r2SCAN+rVV10 run on Sn(NMe2)4 adsorbed on β-Si3N4(0001) with 6.0 OH and 6.0 NH per nm², non-dissociative adsorption, θ = 0.67 nm⁻² (remark: the surface is metastable, as it has a lower form) finished: deformation energy of the surface = 0.61 eV, deformation energy of the adsorbate = 0.25 eV, interaction energy of the deformed adsorbate and surface = -2.14 eV, nonlocal dispersion term of the adsorption energy = -0.61 eV
r2SCAN+rVV10 run on ClF3 adsorbed on Si-CH3-terminated a-SiO2 (4.1 Si-CH3 nm⁻²), non-dissociative adsorption, θ = 0.69 nm⁻² (remark: one small patch, and a learned potential made the glass; at best metastable, as a reacted form is lower in r2SCAN+rVV10) finished: deformation energy of the surface = 0.03 eV, deformation energy of the adsorbate = 0.01 eV, interaction energy of the deformed adsorbate and surface = -0.56 eV, nonlocal dispersion term of the adsorption energy = -0.27 eV, zero-point energy change on adsorption = 0.02 eV, highest harmonic wavenumber of the adsorbate = 719 cm-1
r2SCAN+rVV10 run on SiCl2 adsorbed on TiN(111) with a full monolayer of NH at the next N lattice sites, non-dissociative adsorption, θ = 1.08 nm⁻² (remark: an idealized termination) finished: deformation energy of the surface = 3.22 eV, deformation energy of the adsorbate = 0.46 eV, interaction energy of the deformed adsorbate and surface = -6.19 eV, nonlocal dispersion term of the adsorption energy = -0.39 eV, zero-point energy change on adsorption = 0.08 eV, highest harmonic wavenumber of the adsorbate = 736 cm-1
r2SCAN+rVV10 run on fluorinated m-HfO2(-111) (18.3 F/nm²) with adsorbed TiF4, non-dissociative adsorption, θ = 0.76 nm⁻² (remark: the surface is metastable, as it has a lower form; a bond of the surface opens) finished: deformation energy of the surface = 0.72 eV, deformation energy of the adsorbate = 0.77 eV, interaction energy of the deformed adsorbate and surface = -2.52 eV, nonlocal dispersion term of the adsorption energy = -0.31 eV, zero-point energy change on adsorption = 0.04 eV, highest harmonic wavenumber of the adsorbate = 813 cm-1
r2SCAN+rVV10 run on CF adsorbed on fluorinated α-Al2O3(0001), with 15.3 bridging F per nm², coverage 0.73 per nm², intact (remark: at best metastable, as a reacted form is lower in r2SCAN+rVV10) finished: deformation energy of the surface = 0.00 eV, deformation energy of the adsorbate = 0.00 eV, interaction energy of the deformed adsorbate and surface = -0.14 eV, nonlocal dispersion term of the adsorption energy = -0.09 eV, zero-point energy change on adsorption = 0.02 eV, highest harmonic wavenumber of the adsorbate = 1291 cm-1
r2SCAN+rVV10 run on Si2Cl6 on Si(100)-(2×1) bearing an OH–H pair on every dimer in the same-side (non-alternating) arrangement along the row, non-dissociative adsorption, θ = 0.85 nm⁻² finished: deformation energy of the surface = 0.08 eV, deformation energy of the adsorbate = 0.13 eV, interaction energy of the deformed adsorbate and surface = -0.82 eV, nonlocal dispersion term of the adsorption energy = -0.46 eV